DFT results

bare NiSi(010), in the setting Pnma, whose b is the shortest axis, surface Si atom (bonded to 4 Ni and Si, and to O of the adsorbate; 0.1 Å above the adsorbate-free surface's top heavy atom) beside adsorbed atomic O, coverage 0.89 per nm² by r2SCAN+rVV10 (remark: the thin slab distorts; the surface is metastable, as it has a lower form; a bond of the surface opens) -> d_min(Si–Ni) 2.30 angstrom, distance from Si to its farthest bonded Ni neighbor 2.43 angstrom, length of the Si–Si bond 2.50 angstrom, d(Si–O_ads) 1.70 angstrom